First-principles data

hexagonal Zn2InCrS5 [P6_3/mmc, #194] by r2SCAN+rVV10 → density 4.21 g/cm³, energy above competing phases 140 meV/atom, cohesive energy 3.62 eV/atom, states at Fermi level 0.28 per eV per atom